Simulation summary

At the r2SCAN on r2SCAN+rVV10 geometries level, a Cl atom (in Cl2Si; bonded to Si, and to Rh of the surface; one of 2 alike) of reacted Si2Cl6 (split into 2 × Cl2Si (on Rh) and 2 × Cl (on Rh)) on clean Rh(111) surface (adsorption density 1.01 nm⁻²) (remark: other products may be lower) shows a Bader charge of Cl (ground state) of -0.66 e, a Bader charge of Cl (with the core hole, counting its charge) of -0.07 e, an adsorbate's gain of Bader electrons with the core hole (which overstates the charge transfer) of 0.84 and a range of the initial-state Cl 2p3/2 shifts over the like atoms (highest less lowest) of 0.08 eV. According to r2SCAN on r2SCAN+rVV10 geometries, a Cl atom (bonded to Zr; one of 4 alike) of intact adsorbed ZrCl4 on (101) facet of SiO$_2$ in the α-cristobalite phase capped with 4.9 F per nm² (adsorption density 0.61 nm⁻²) has a Bader charge of Cl (ground state) of -0.56 e, a Bader charge of Cl (with the core hole, counting its charge) of 0.12 e, an adsorbate's gain of Bader electrons with the core hole (which overstates the charge transfer) of 0.04 and a range of the initial-state Cl 2p3/2 shifts over the like atoms (highest less lowest) of 0.10 eV. At the r2SCAN on r2SCAN+rVV10 geometries level, a Cl atom (bonded to 3 Ru of the surface) of reacted ClF3 (split into Cl (on Ru) and 3 × F (on Ru)) on clean Ru(0001) surface (adsorption density 0.99 nm⁻²) (remark: other products may be lower) shows a Bader charge of Cl (ground state) of -0.45 e, a Bader charge of Cl (with the core hole, counting its charge) of -0.02 e and an adsorbate's gain of Bader electrons with the core hole (which overstates the charge transfer) of 0.59. According to r2SCAN on r2SCAN+rVV10 geometries, a Cl atom (bonded to Ti; Cl-Ti 2.25 Å) of intact adsorbed TiCl4 on F-terminated amorphous Al$_2$O$_3$ (7.2 F nm⁻²) (adsorption density 0.90 nm⁻²) (remark: one small patch, and a learned potential made the glass; the surface is metastable, as it has a lower form; partly dissociated, with a bond stretched by over 18%; a bond of the surface opens) has a Bader charge of Cl (ground state) of -0.56 e, a Bader charge of Cl (with the core hole, counting its charge) of 0.09 e and an adsorbate's gain of Bader electrons with the core hole (which overstates the charge transfer) of 0.16.